Formula	Symmetry	Method	Nearest neighbours (Ni–Te) [Å]	Nearest neighbours (Rb–Te) [Å]
Rb<sub>2</sub>Ni<sub>3</sub>Te<sub>4</sub>	Fmmm, no. 69	r²SCAN+rVV10	2.49	3.76